Calculated properties

crystal & space group & method & calculated band gap [eV] \\
\hline
trigonal CaGaTeBr3 & P3m1 & r2SCAN+D3 & 2.2 \\